{"formula": "In2Rh2O7", "sg": "Fd-3m, cubic", "case": "double counting: following, kelvin: 600", "xc": "r²SCAN+DMFT at 600 K", "smaller of the magnetic-ion shares of the valence and conduction band edge states in DMFT, taken as 0 when no gap exists or a wide band sets it [%]": 0.00}
{"formula": "Fe3NiAl4", "sg": "P4/mmm, tetragonal", "case": "double counting: fixed, kelvin: 600", "xc": "r²SCAN+DMFT at 600 K with a fixed double counting", "smaller of the magnetic-ion shares of the valence and conduction band edge states in DMFT, taken as 0 when no gap exists or a wide band sets it [%]": 0.00}
{"formula": "Gd2V2O2Se3", "sg": "P63/mmc, hexagonal", "case": "double counting: following, kelvin: 600", "xc": "r²SCAN+DMFT at 600 K", "smaller of the magnetic-ion shares of the valence and conduction band edge states in DMFT, taken as 0 when no gap exists or a wide band sets it [%]": 65}
{"formula": "Co3PtN", "sg": "Pm-3m", "case": "double counting: fixed, kelvin: 600", "xc": "r²SCAN+DMFT at 600 K with a fixed double counting", "smaller of the magnetic-ion shares of the valence and conduction band edge states in DMFT, taken as 0 when no gap exists or a wide band sets it [%]": 0.00}
{"formula": "Co6GeB2", "sg": "Immm, orthorhombic", "case": "double counting: fixed, kelvin: 600", "xc": "r²SCAN+DMFT at 600 K with a fixed double counting", "smaller of the magnetic-ion shares of the valence and conduction band edge states in DMFT, taken as 0 when no gap exists or a wide band sets it [%]": 0.00}
{"formula": "Fe5GaB2", "sg": "I4/mcm, tetragonal", "case": "double counting: fixed, kelvin: 600", "xc": "r²SCAN+DMFT at 600 K with a fixed double counting", "smaller of the magnetic-ion shares of the valence and conduction band edge states in DMFT, taken as 0 when no gap exists or a wide band sets it [%]": 0.00}
{"formula": "FeCoSb", "sg": "F-43m, cubic", "case": "double counting: fixed, kelvin: 600", "xc": "r²SCAN+DMFT at 600 K with a fixed double counting", "smaller of the magnetic-ion shares of the valence and conduction band edge states in DMFT, taken as 0 when no gap exists or a wide band sets it [%]": 0.00}
{"formula": "Rh2FeGa", "sg": "I4/mmm, tetragonal", "case": "double counting: fixed, kelvin: 600", "xc": "r²SCAN+DMFT at 600 K with a fixed double counting", "smaller of the magnetic-ion shares of the valence and conduction band edge states in DMFT, taken as 0 when no gap exists or a wide band sets it [%]": 0.00}
{"formula": "Mn2ZnB2", "sg": "Cmmm, orthorhombic", "case": "double counting: fixed, kelvin: 600", "xc": "r²SCAN+DMFT at 600 K with a fixed double counting", "smaller of the magnetic-ion shares of the valence and conduction band edge states in DMFT, taken as 0 when no gap exists or a wide band sets it [%]": 0.00}
{"formula": "V3As2O9", "sg": "P4bm, tetragonal", "case": "double counting: following, kelvin: 600", "xc": "PBEsol+DMFT at 600 K with no U on the anions", "smaller of the magnetic-ion shares of the valence and conduction band edge states in DMFT, taken as 0 when no gap exists or a wide band sets it [%]": 74}
{"formula": "Ni6RuZn", "sg": "Fm-3m, cubic", "case": "double counting: fixed, kelvin: 600", "xc": "r²SCAN+DMFT at 600 K with a fixed double counting", "smaller of the magnetic-ion shares of the valence and conduction band edge states in DMFT, taken as 0 when no gap exists or a wide band sets it [%]": 0.00}
{"formula": "Mn3AlB4", "sg": "Pmmm, orthorhombic", "case": "double counting: fixed, kelvin: 600", "xc": "r²SCAN+DMFT at 600 K with a fixed double counting", "smaller of the magnetic-ion shares of the valence and conduction band edge states in DMFT, taken as 0 when no gap exists or a wide band sets it [%]": 0.00}
{"formula": "Ni6PtGe", "sg": "Fm-3m, cubic", "case": "double counting: fixed, kelvin: 600", "xc": "r²SCAN+DMFT at 600 K with a fixed double counting", "smaller of the magnetic-ion shares of the valence and conduction band edge states in DMFT, taken as 0 when no gap exists or a wide band sets it [%]": 0.00}
{"formula": "Mn3Fe2Ge2Si", "sg": "Cmcm, orthorhombic", "case": "double counting: fixed, kelvin: 600", "xc": "r²SCAN+DMFT at 600 K with a fixed double counting", "smaller of the magnetic-ion shares of the valence and conduction band edge states in DMFT, taken as 0 when no gap exists or a wide band sets it [%]": 0.00}
{"formula": "Co10GeB3", "sg": "Fm-3m, cubic", "case": "double counting: fixed, kelvin: 600", "xc": "r²SCAN+DMFT at 600 K with a fixed double counting", "smaller of the magnetic-ion shares of the valence and conduction band edge states in DMFT, taken as 0 when no gap exists or a wide band sets it [%]": 0.00}
{"formula": "Co2Zn", "sg": "P21/m, monoclinic", "case": "double counting: fixed, kelvin: 600", "xc": "r²SCAN+DMFT at 600 K with a fixed double counting", "smaller of the magnetic-ion shares of the valence and conduction band edge states in DMFT, taken as 0 when no gap exists or a wide band sets it [%]": 0.00}
{"formula": "FeB (iron monoboride)", "sg": "Cmcm, orthorhombic", "case": "double counting: fixed, kelvin: 600", "xc": "r²SCAN+DMFT at 600 K with a fixed double counting", "smaller of the magnetic-ion shares of the valence and conduction band edge states in DMFT, taken as 0 when no gap exists or a wide band sets it [%]": 0.00}
{"formula": "Fe7Ni8Ge8", "sg": "F-43m, cubic", "case": "double counting: fixed, kelvin: 600", "xc": "r²SCAN+DMFT at 600 K with a fixed double counting", "smaller of the magnetic-ion shares of the valence and conduction band edge states in DMFT, taken as 0 when no gap exists or a wide band sets it [%]": 0.00}
{"formula": "FeNi8Ga3", "sg": "P4/mmm, tetragonal", "case": "double counting: fixed, kelvin: 600", "xc": "r²SCAN+DMFT at 600 K with a fixed double counting", "smaller of the magnetic-ion shares of the valence and conduction band edge states in DMFT, taken as 0 when no gap exists or a wide band sets it [%]": 0.00}
{"formula": "Sr2NiNbO6", "sg": "I4/m, tetragonal", "case": "double counting: following, kelvin: 600", "xc": "r²SCAN+DMFT at 600 K", "smaller of the magnetic-ion shares of the valence and conduction band edge states in DMFT, taken as 0 when no gap exists or a wide band sets it [%]": 0.00}
{"formula": "CsTi3O6", "sg": "C2/m", "case": "double counting: fixed, kelvin: 600", "xc": "r²SCAN+DMFT at 600 K with a fixed double counting", "smaller of the magnetic-ion shares of the valence and conduction band edge states in DMFT, taken as 0 when no gap exists or a wide band sets it [%]": 0.00}
{"formula": "MnNi2Pt3", "sg": "Cmmm, orthorhombic", "case": "double counting: fixed, kelvin: 600", "xc": "r²SCAN+DMFT at 600 K with a fixed double counting", "smaller of the magnetic-ion shares of the valence and conduction band edge states in DMFT, taken as 0 when no gap exists or a wide band sets it [%]": 0.00}
{"formula": "TaMnSi", "sg": "Pnma", "case": "double counting: fixed, kelvin: 600", "xc": "r²SCAN+DMFT at 600 K with a fixed double counting", "smaller of the magnetic-ion shares of the valence and conduction band edge states in DMFT, taken as 0 when no gap exists or a wide band sets it [%]": 0.00}
{"formula": "MnFeSi", "sg": "P-62m, hexagonal", "case": "double counting: fixed, kelvin: 600", "xc": "r²SCAN+DMFT at 600 K with a fixed double counting", "smaller of the magnetic-ion shares of the valence and conduction band edge states in DMFT, taken as 0 when no gap exists or a wide band sets it [%]": 0.00}
{"formula": "CoNi2", "sg": "P-3m1, trigonal", "case": "j: 1.2, double counting: fixed, kelvin: 600", "xc": "r²SCAN+DMFT at 600 K with J = 1.2 eV and a fixed double counting", "smaller of the magnetic-ion shares of the valence and conduction band edge states in DMFT, taken as 0 when no gap exists or a wide band sets it [%]": 0.00}
{"formula": "perovskite CdVO3", "case": "double counting: following, kelvin: 600", "xc": "r²SCAN+DMFT at 600 K", "smaller of the magnetic-ion shares of the valence and conduction band edge states in DMFT, taken as 0 when no gap exists or a wide band sets it [%]": 0.00}
{"formula": "Mn2Pd", "sg": "Immm, orthorhombic", "case": "double counting: fixed, kelvin: 1000", "xc": "r²SCAN+DMFT at 1000 K with a fixed double counting", "smaller of the magnetic-ion shares of the valence and conduction band edge states in DMFT, taken as 0 when no gap exists or a wide band sets it [%]": 0.00}
{"formula": "fayalite (iron(II) orthosilicate)", "case": "double counting: following, kelvin: 600", "xc": "PBEsol+DMFT at 600 K", "smaller of the magnetic-ion shares of the valence and conduction band edge states in DMFT, taken as 0 when no gap exists or a wide band sets it [%]": 0.00}
{"formula": "MnGa3", "sg": "P42/mnm, tetragonal", "case": "double counting: fixed, kelvin: 600", "xc": "r²SCAN+DMFT at 600 K with a fixed double counting", "smaller of the magnetic-ion shares of the valence and conduction band edge states in DMFT, taken as 0 when no gap exists or a wide band sets it [%]": 0.00}
{"formula": "Li5V12O30", "sg": "C2/m, monoclinic", "case": "double counting: following, kelvin: 600", "xc": "r²SCAN+DMFT at 600 K", "smaller of the magnetic-ion shares of the valence and conduction band edge states in DMFT, taken as 0 when no gap exists or a wide band sets it [%]": 0.00}